Simulation summary

[r2SCAN+D4] monoclinic ThCdK2Te2S2 (space group P2/m, monoclinic) (remark: doubtful: the cell and its end members may not have kept one structure): K2CdThTe4–K2CdThS4 mixing energy (P2/m endmembers as reference) = -5.046 meV/atom